Simulation summary

Within DFT-HSE06, a pair made of substitutional phosphorus on the silicon site and substitutional fluorine on the oxygen site (P_Si–F_O) in zircon (ZrSiO4) (charge -1, spin 1/2, about C1 symmetry, nucleus: Si with 4 O at 1.60 to 1.63 Å, 3.65 Å from the atom with the most spin) (remark: this charge is never the stable one) is found to have a N↑ − N↓ in the atom's Voronoi cell of 0.004 electrons, a site-projected net spin of s character (PAW sphere) of 0.001 electrons, a p-orbital spin population in the atom's PAW sphere of 0.001 electrons and a d-orbital spin population in the atom's PAW sphere of 0.002 electrons. Within r²SCAN+rVV10, initially bare Rh(100), after adsorbing 0.9 H per nm² (1.15 nm² cell) (remark: from a provisional projection; its electronic state is in doubt) is found to have an initial-state average ICOHP of the back bonds to Rh left unbroken, for surface Rh that gains 1 added H neighbours of -1.33 eV and a mean ICOHP of the intact Rh–Rh back bonds after modification, for surface Rh bonded to 1 added H of -1.24 eV. Within RPBE, Se at the Σ5 (210)[001] symmetric tilt grain boundary in bcc Mo (one solute atom per 0.89 nm²) (remark: only its sign in r2SCAN was checked against measurements) is found to have a free-surface minus interface segregation energy per solute atom (Rice-Wang, negative = embrittling), with the most stable site on either fracture surface of -2.82 eV. An ordered alloy with Ta substituting for 1 of 16 W atoms in W [Im-3m] (charge-neutral W15Ta cell with Pm-3m symmetry, uniaxial tensile loading along [100], all other stress components relaxed to zero) was studied in RPBE (remark: not checked against measurements; earlier instabilities weren't tested; too small to tell from the k-mesh's error), where its change in ideal tensile strength relative to the pure host equals 1.3 %. An O atom (bonded to H and C; donating an H bond to O) of intact adsorbed hexafluoroacetylacetone (enol) on bare InP(110) (coverage 0.68 per nm²) was studied in HSE06 ΔSCF on r²SCAN+rVV10 geometries (remark: not checked against measurements), where its O 1s BE shift vs. O bound to H and C in Hhfac vapor equals -3.25 eV. Within r²SCAN+rVV10, the ligand transfer F* + B(CH3)3 → CH3* + BF(CH3)2, which hands CH3 to the added Zr atom (originally bonded to 6 F) on β-ZrF4(100) plus one ZrF4 formula unit (1.54 nm² surface cell) (remark: not checked against measurements) is found to have an adsorption energy of the unreacted molecule (negative = exothermic) of -0.34 eV, a ΔE (separated reactants → separated products) of 0.85 eV, a reaction energy to the adsorbed products, referenced to the separated reactants, excluding desorption of 0.15 eV and a reaction energy of the product desorption step of 0.71 eV. Within HSE06+D3(BJ), an O vacancy with added 2 H near the interface of amorphous Al2O3 on SnO(001) (2.7 Å from interface 1 on the SnO side) (remark: one site in one model; the passivant doesn't stay bonded at the defect) is found to have a total spin magnetization in charge state +3 of 1 Bohr magnetons and a peak single-atom spin from Hirshfeld population analysis, on Sn, in the +3 charge state of 0.34 Bohr magnetons. A pair made of an interstitial hydrogen atom and substitutional nitrogen on the oxygen site (H_i–N_O) in hafnon (HfSiO4) (charge +2, atom: Hf with 7 O at 2.01 to 2.43 Å and 1 N at 2.20 Å, 2.2 Å from the defect) was studied in r²SCAN ΔSCF (remark: such values missed their lab check, which had only other elements; the frozen core may make Hf's shifts 10 to 20% too large), where its Hf 4f core-electron binding energy shift (ΔCEBE) relative to the pristine lattice equals 0.63 eV, its initial-state Hf 4f binding-energy shift with respect to the pristine crystal equals 0.65 eV and its final-state contribution to the Hf 4f core-level shift relative to the perfect crystal equals -0.02 eV. Within ωB97M-V//ωB97X-D3(BJ), the gas-phase formation of TaF2I3 and HF from TaF3I2 and HI by protonolysis is found to have an Eckart tunneling correction factor for the highest transition state at 100 °C of 1.2, an Eckart tunneling correction factor for the highest transition state at 200 °C of 1.1, an Eckart tunneling correction factor for the highest transition state at 300 °C of 1.1 and an Eckart tunneling correction factor for the highest transition state at 400 °C of 1. Within DFT-r2SCAN, substitutional zinc on the niobium site (Zn_Nb) in Nb4N3 [I4/mmm] (energetically preferred site among the inequivalent ones) is found to have a q_Bader(Zn) of 0.63 e, a magnetic moment on the Zn atom of 0 Bohr magnetons, a relaxation volume of -1.0 Å³, a nearest Zn–N separation of 2.25 Å and a nearest Zn–Nb separation of 2.78 Å. The etch reaction LaCl3(s) + 2 PEt3(g) → LaCl3(PEt3)2(g) of bulk LaCl3 [P63/m] was studied in RPBE//r²SCAN+rVV10 (remark: only r2SCAN+rVV10 has a lab check's verdict), where its ΔE_overall per atom removed equals 0.05 eV. Within rev-vdW-DF2, the band of the symmetric In-C stretch of CH3 bonded to In (one mode per cell) at the reacting site after the step InMe3 → InMe2* + Me* on bare Ru(0001) (1.0 nm² cell) (remark: not checked against measurements; the product may have lower forms) is found to have an out-of-plane IR intensity per cell of 2.9 km/mol. Within r²SCAN+rVV10 on rev-vdW-DF2 geometries, an ordered monolayer of the carboxylic acid C7H5F9O2 (R-COOH → RCOO* + H*, R = 1H,1H,2H,2H-perfluorohexyl, H* on a surface anion) on bare monoclinic ZrO2(-111) (2.25 molecules per nm², 1 per cell) (remark: not checked against measurements) is found to have a grafting energy per molecule from the vapour onto the ungrafted surface (favourable when negative) of -3.11 eV. Within r²SCAN on HSE06 geometries, substitutional tungsten (W_C) in cubic diamond (C) (q = -1, S = 1/2, near-D2d symmetry) is found to have a total carbon spin population of 0.34 electrons and a total tungsten spin population of 0.66 electrons. non-polar orthorhombic (Pbcn) ZrO2 with S on 6.25% of the anion sites (stress-free, Zr32O60S4 cell) was studied in DFT-r2SCAN (remark: not checked against measurements), where its energy relative to the polar o-phase (Pca2_1) equals 13.5 meV per formula unit. Intact adsorbed SiH3Cl on a-HfO2 functionalized with OH at 6.7 groups/nm² (coverage 0.84 × 10¹⁴ cm⁻²) was studied in r²SCAN on r²SCAN+rVV10 geometries (remark: one small patch, and a learned potential made the glass; at best metastable, as a reacted form is lower), where its vacuum level (VL) shift due to the adsorbate, referenced to the adsorbate-free surface equals 0.94 eV. Within DD-PBE0 on HSE06 geometries, the bismuth–vacancy pair (E center) (V_Si–Bi_Si) in Si (charge 0, spin 1/2, about Cs symmetry, nucleus: Si with 4 Si at 2.36 Å, 3.83 Å from the atom with the most spin, mean of 2 alike) (remark: the ground state is unsure; may be spin-contaminated; the isotropic part lacks core polarization) is found to have a ²⁹Si Fermi contact term of -20.3 MHz and a ²⁹Si dipolar hyperfine coupling T (A∥ = a_iso + 2T) of -4.14 MHz. Within r²SCAN+rVV10, the reaction N-SiMe(NMe2)2* + NH3 → N-SiMe(NH2)(NMe2)* + HNMe2 (co-reactant's ligand exchange; following N-H* + SiMe(NMe2)3 → N-SiMe(NMe2)2* + HNMe2; the grafted Si is bonded to one NH of the surface) on β-phase Si3N4(0001) at coverages of 6.0 NH2 nm⁻² and 6.0 NH nm⁻² (1.50 nm² supercell) (remark: not checked against measurements) is found to have an energy of adsorption of the unreacted species (exothermic taken as negative) of -0.44 eV, a reaction energy with reactants and products at infinite separation of 0.04 eV, a ΔE_rxn from separated reactants to products still adsorbed on the surface of -0.32 eV and an energy cost of releasing the product molecule from the surface into the gas phase of 0.37 eV. gaseous SiF3(NEt2) (name: (diethylamino)trifluorosilane) was studied in G0W0@ωB97X-D3(BJ)//ωB97X-D3(BJ), where its negative of the energy of occupied level 1 relative to vacuum, counted from the highest, degenerate levels grouped equals 9.5 eV, its negative of the energy of occupied level 2 relative to vacuum, counted from the highest, degenerate levels grouped equals 12.5 eV, its negative of the energy of occupied level 3 relative to vacuum, counted from the highest, degenerate levels grouped equals 12.9 eV, its negative of the energy of occupied level 4 relative to vacuum, counted from the highest, degenerate levels grouped equals 13.5 eV, its negative of the energy of occupied level 5 relative to vacuum, counted from the highest, degenerate levels grouped equals 13.6 eV and its negative of the energy of occupied level 6 relative to vacuum, counted from the highest, degenerate levels grouped equals 13.9 eV. Within LAK ΔSCF on r²SCAN geometries, an O atom (neighbours Zn at 1.98 Å (which has 5 O), In at 2.07 Å (5 O), In at 2.20 Å (6 O); 2.72 Å from the defect) at interstitial H (charge -1; as H on metal; nearest metals Zn at 1.7 Å, Zn at 1.7 Å, Zn at 2.1 Å, In at 3.4 Å and Zn at 3.5 Å) in amorphous indium-zinc oxide (1:1 In:Zn) (remark: not checked against measurements; a learned potential made the glass; usually not the lowest form at this charge; includes a lasting rearrangement of the glass; without the cell's charged background, about 0.2 eV higher per unit of positive charge) is found to have an oxygen 1s core-level binding energy minus its mean value in the film without defects of -1.00 eV. Within DFT-PBEsol, rock salt GaN with Be on 25% of the cation sites and Hf on 25% of the cation sites (stress-free, one quasi-random Ga24Be12Hf12N48 cell) (remark: the same calculation in r2SCAN+rVV10 missed its lab check) is found to have a total energy relative to the wurtzite structure of 382.0 meV per formula unit. Within DFT-r2SCAN, a Ga atom (bonded to 5 O; to 6 O without the defect; 2.39 Å from the defect) at interstitial H (charge -1; as a hydroxyl; nearest metals Zn at 2.3 Å, Ga at 2.3 Å, Ga at 2.4 Å, Ga at 2.7 Å and Ga at 3.0 Å) in amorphous Ga-Zn oxide (Ga:Zn = 5:1) (remark: such values missed their lab check; a learned potential made the glass; metals trap two of the electrons; includes a lasting rearrangement of the glass) is found to have a gallium-71 quadrupolar coupling C_Q of -16.6 MHz and a quadrupole asymmetry parameter η of 0.39. Within DFT-r2SCAN, O at the Cu(111)/Mo(110) coincidence interface (solute coverage 1 atom per 1.11 nm², 10:8 coincidence cell, 5.3° rotation, Mo strained 0.3% and -1.7%) (remark: this method missed its lab check; an idealized interface, with no sites tried inside the Mo; the conductor would break within itself first) is found to have a Rice-Wang change in work of separation per solute atom, solute on the Mo fracture surface (negative if embrittling) of -2.71 eV and a ΔW_sep per unit area, solute staying with the Mo slab on separation of -0.39 J m⁻². Pd in place of one Rh atom 0.2 Å below the Al/Rh-terminated RhAl(110) surface was studied in rev-vdW-DF2 (remark: this method missed its lab check on pure metals), where its substitution energy of Pd for Rh relative to bulk Pd and bulk Rh equals -0.11 eV and its ΔE_seg (this site minus the equivalent site at 4.3 Å depth) equals -0.66 eV. the reaction C2H6* → C2H5* + H* on Al/Ru-terminated RuAl(110) was studied in RPBE//rev-vdW-DF2 (remark: not checked against measurements), where its ΔrE for separately adsorbed species equals 0.14 eV. aqueous Ge–Ge bond scission in the Ge model cluster Ge(GeH3)(OH)2–GeH3 by HF (explicit solvation by 6 further H2O, 1 mol dm⁻³ etchant, by an associative mechanism) was studied in ωB97M-V/C-PCM//B3LYP-D4 (remark: this method missed its lab check; in ωB97M-V/SMD it lies below a neighboring minimum, so is no barrier from that side), where its Gibbs free energy of TS3 (H transfer) relative to the separated reactants at 25 °C equals 120.1 kJ mol⁻¹. Substitutional vanadium on the silicon site in sinoite (Si2N2O) (charge -2, spin 3/2, about C1 symmetry, nucleus: Si with 1 O at 1.65 Å and 3 N at 1.65 to 1.76 Å, 2.99 Å from the atom with the most spin) was studied in DFT-HSE06 (remark: the isotropic part lacks core polarization), where its ²⁹Si A-tensor principal component of least magnitude equals -7.60 MHz, its intermediate-magnitude principal value of the ²⁹Si hyperfine tensor equals -8.22 MHz and its ²⁹Si HF tensor principal value Aii (largest in magnitude) equals -8.92 MHz. An O atom (bonded to 1 In and 2 Ga; 3.22 Å from the defect) at interstitial H (charge -1; as a hydroxyl; nearest metals Ga at 2.4 Å, Ga at 2.6 Å, Ga at 2.6 Å, Zn at 2.7 Å and Zn at 2.8 Å) in amorphous 1:1:4 indium-gallium-zinc oxide was studied in DFT-r2SCAN (remark: such values missed their lab check; a learned potential made the glass; it may ionize in a larger cell; metals trap two of the electrons, and in HSE06 such forms are almost never as stable as charge +1; includes a lasting rearrangement of the glass), where its ¹⁷O C_Q equals 4.74 MHz and its quadrupole asymmetry parameter η equals 0.21. the wet-etch step in which aqueous F⁻ breaks the Si-Cl bond of Si(SiH3)3-Cl (a model cluster for silicon previously etched with a halogen) (explicit solvation by 2 further H2O, 1 mol dm⁻³ etchant, by an associative mechanism) was studied in ωB97M-V/C-PCM//B3LYP-D4 (remark: this method missed its lab check; no saddle was found, so a constrained structure stands in for it), where its Gibbs free energy change ΔG on going from the separated reactants to the second TS (Si–Cl scission) at 25 °C equals -49.8 kJ mol⁻¹. Within r²SCAN on r²SCAN+rVV10 geometries, the reaction B-O + H2 → B-H + H-O of one molecule with one B-O bond in borosilicate glass (BSG) with 4 B atoms per 15 Si atoms (Si30B8O72 cell) (mean from a sample of 3 typical bonds) (remark: the same calculation in r2SCAN+rVV10 missed its lab check on reaction energies; the glass is a bond-switching model; at some sites the attacked bond doesn't fully break) is found to have a ΔEr with respect to the isolated gas molecule and the empty glass host (exothermic if < 0) of 1.05 eV. Within DD-r²SCAN, substitutional manganese on the gallium site (Mn_Ga) in GaSb (most stable configuration of each charge state) (remark: not checked against measurements) is found to have an elastic dipole P at charge -1, Fermi level at the valence band maximum, with Pij = P δij (positive for expansion of the host) of 1.4 eV. Within r²SCAN+rVV10, the reaction In-O-H* + SiCl4 → In-O-SiCl3* + HCl (next cycle's ligand exchange; following O-H* + InMe3 → O-InMe2* + CH4 and then O-InMe2* + H2O → O-InMe(OH)* + CH4 and then O-InMe(OH)* + H2O → O-In(OH)2* + CH4; the grafted In is bonded to one O and one OH of the surface) on (101) face of α-cristobalite (SiO2) bearing 4.9 single silanols (≡Si–OH) per square nanometre (1.63 nm² supercell) (remark: other bonds change too; the starting surface has a lower form) is found to have a zero-point correction to the activation barrier (from an intermediate) of -0.12 eV, a ΔZPE (separated reactants → transition state) of 0.02 eV and a ZPE(separated products) − ZPE(separated reactants) of -0.10 eV.